{"compound": "S_N at an interfacial N dangling bond with Al2Ga back-bonds in SiO2 on the polar faces of Al0.25Ga0.75N", "system": "1.0 Å inside Al0.25Ga0.75N from interface 2, SiO2/Al0.25Ga0.75N on the (000-1) N face", "method": "TASK", "remark": "one site in one model; one charge is only metastable; the same calculation in HSE06 missed its lab check", "Et − Ev (+1/0), Al0.25Ga0.75N [eV]": -0.30}